DFT results

DFT (r2SCAN) predicts that IrFe3U2P4 (P-4m2) has a nearest-neighbour Fe–P distance of 2.19 Å, a nearest-neighbour Ir–P distance of 2.37 Å and a nearest-neighbour U–P distance of 2.91 Å.
DFT (r2SCAN) gives rhombohedral BaBiO3 (R-3) a nearest-neighbour Bi–O distance of 2.13 Å and a nearest-neighbour Ba–O distance of 2.73 Å.
r²SCAN+U predicts that NiMnF6 (R-3) has a nearest-neighbour Mn–F distance of 1.82 Å and a nearest-neighbour Ni–F distance of 1.99 Å.
DFT (r2SCAN) gives MgZr3N4 (I4/mmm) a nearest-neighbour Mg–N distance of 2.24 Å and a nearest-neighbour Zr–N distance of 2.26 Å.
DFT (r2SCAN) gives EuCuP (P63/mmc) a nearest-neighbour Cu–P distance of 2.33 Å and a nearest-neighbour Eu–Cu distance of 3.11 Å.
r²SCAN+rVV10 gives β-PtI2 a nearest-neighbour Pt–I distance of 2.60 Å.
r²SCAN+rVV10 predicts that In2TeSe (P-6m2) has a nearest-neighbour In–Se distance of 2.68 Å, a nearest-neighbour In–In distance of 2.77 Å and a nearest-neighbour In–Te distance of 2.81 Å.
r²SCAN+rVV10 predicts that PbTl2S2 (P-3m1) has a nearest-neighbour Tl–S distance of 2.92 Å and a nearest-neighbour Pb–S distance of 2.95 Å.
DFT (r2SCAN) gives Sr3Fe2O8 (C2/m) a nearest-neighbour Fe–O distance of 1.69 Å and a nearest-neighbour Sr–O distance of 2.42 Å.
r²SCAN+rVV10 gives C2H3BF4LiN (P21/c) a nearest-neighbour C–H distance of 1.09 Å, a nearest-neighbour C–N distance of 1.15 Å, a nearest-neighbour B–F distance of 1.37 Å and a nearest-neighbour Li–F distance of 1.86 Å.
DFT (r2SCAN) predicts that NbTi5C6 (C2/m) has a nearest-neighbour Ti–C distance of 2.16 Å and a nearest-neighbour Nb–C distance of 2.19 Å.
r²SCAN+U predicts that α-CrSr2O4 (I4/mmm) has a nearest-neighbour Cr–O distance of 1.92 Å and a nearest-neighbour Sr–O distance of 2.51 Å.
DFT (r2SCAN) predicts that GaIn3P4 (P-43m) has a nearest-neighbour Ga–P distance of 2.40 Å and a nearest-neighbour In–P distance of 2.55 Å.
r²SCAN+rVV10 gives Sn2(SO4)F2·H2O (P21/c) a nearest-neighbour H–O distance of 0.99 Å, a nearest-neighbour S–O distance of 1.47 Å, a nearest-neighbour Sn–F distance of 2.13 Å and a nearest-neighbour Sn–O distance of 2.18 Å.
DFT (r2SCAN) predicts that celestine (SrSO4) (Pnma) has a nearest-neighbour S–O distance of 1.46 Å and a nearest-neighbour Sr–O distance of 2.52 Å.
r²SCAN+rVV10 predicts that HgPF6I (P1) has a nearest-neighbour P–F distance of 1.58 Å, a nearest-neighbour Hg–F distance of 2.50 Å and a nearest-neighbour Hg–I distance of 2.69 Å.